alpha-cristobalite SiO2 (101) surface carrying 4.9 × 10¹⁴ single silanols/cm², band of the bend of OH bonded to Hf and Si (mixed with the Si-O stretch of O bonded to Hf and Si; 2 modes per cell) at the reacting site after the step O-HfI3* + NH3 → O-HfI2(NH2)* + HI (earlier: HfI4 binds at O-H and loses I as HI), 1.6 nm² surface cell by GGA-PBEsol (remark: such values missed their lab check in r2SCAN+rVV10; another conformer than in r2SCAN+rVV10; the product may have lower forms) => harmonic band position averaged over modes with intensities as weights 1000 cm^-1